crystal	symmetry	functional	result	experimental value
rock-salt KF	-	r²SCAN	mass per unit volume 2.57 g/cm3; E_coh 3.79 eV per atom	density 2.48 g/cm³ (cubic, 298 K), cohesive energy 735 kJ/mol (atomization energy of the solid, per formula unit)
BaCa2P2	I4/mmm	r²SCAN	magnetic moment per atom 0.00 μB per atom	-